crystal & symmetry & case & functional & remark & result \\
\hline
titanium zirconium molybdenum selenide Ti$_2$ZrMoSe$_8$ & - & substitutional S impurity at the Se site (next to 1 Mo and 2 Ti) in a sheet, sublattice concentration 1/16 & r2SCAN meta-GGA & - & N(E) within ~0.4 eV of E$_F$ 0.270 states/eV per atom; spin polarization around the Fermi energy 53.82 %; net μ$_{spin}$ per cell 4.235 Bohr magnetons; maximum atom-resolved spin moment 1.634 Bohr magnetons \\
NbB2 & P-3m1 & Bi substituting for Nb, 1 in 18 & optB86b-vdW & - & N(E) within ~0.4 eV of E$_F$ 0.349 states/eV per atom \\
hexagonal V-Cu compound VCu$_2$ & P6/mmm & (11$\bar{2}$0)-oriented surface, film thickness 8.3 Å & DFT (PBEsol) & - & N(E) within ~0.2 eV of E$_F$ 1.080 states/eV per atom \\
tetragonal Zn-Al compound ZnAl & P4/nmm & - & DFT (PBEsol) & doubtful & N(E) within ~0.4 eV of E$_F$ 0.341 states/eV per atom \\
rhombohedral ZrGe$_2$N$_4$ & R3m & substitutional Al impurity at the Ge site (3-fold site), sublattice concentration 1/8 & r2SCAN meta-GGA & - & net μ$_{spin}$ per cell 0.998 Bohr magnetons; maximum atom-resolved spin moment 0.073 Bohr magnetons \\
trigonal In-Sn compound In$_2$Sn$_7$ & P$\bar{3}$1m & - & r2SCAN meta-GGA & - & volume 27.3 Å3/atom \\
hexagonal Ti-Cu compound TiCu$_2$ & P6$_3$/mmc & - & PET-OMat-S (machine-learned potential) & - & G$_H$ 48.67 GPa; modulus of elasticity (Hill average) 129.0 GPa; elastic stiffness constant C$_{11}$ 195.3 GPa; elastic stiffness constant C$_{12}$ 88.65 GPa; elastic stiffness constant C$_{13}$ 85.46 GPa; elastic stiffness constant C$_{33}$ 197.6 GPa \\
tetragonal HgCuAgSiS$_4$ & I$\bar{4}$ & (100)-oriented surface, film thickness 5.5 Å & HSEsol & - & E$_{vac}$ − E$_{CBM}$ 4.52 eV \\
Mg2Ge2Sb3As & C2 & - & PET-OMat-S+D3(BJ) (machine-learned potential) & - & transverse elastic wave velocity in the polycrystal 2.051 km s⁻¹; Debye temperature derived from elastic moduli 221.6 K \\
triclinic ordered Hf$_{0.625}$Ti$_{0.375}$C & P1 & neutral Ti-on-Hf antisite (site 3 of 5), 48 atoms per supercell & DFT (PBEsol) & - & N(E) within ~0.4 eV of E$_F$ 0.163 states/eV per atom \\
AuAlS2 & P2/c & (010) surface, 3.5 Å film & HSE06 hybrid DFT & - & ionization potential 5.93 eV \\
orthorhombic Sc-Ag-Al compound Sc$_2$Ag$_2$Al & Cmmm & - & r2SCAN-L & doubtful: it includes the strain energy of another functional's geometry & E$_{form}$ -0.26 eV atom⁻¹ \\